α-cristobalite SiO2(101) with 4.9 single silanols per nm², band of the rock of CH3 bonded to O (6 modes per cell) at the reacting site before the step O-Hf(OMe)3* + H2S → O-Hf(OMe)2(SH)* + MeOH (earlier: Hf(OMe)4 monomer binds at O-H and loses OMe as MeOH), 1.6 nm² cell by PBEsol (remark: not checked against measurements) → per-cell infrared absorption intensity for light polarized normal to the surface 3.8 km/mol